Simulation summary

Crystal & Symmetry & Case & Method & Computed band gap [eV] \\
\hline
InAlAsBi & Pmm2 & -2% biaxial strain in the (100) plane & RPBE & 0.0 \\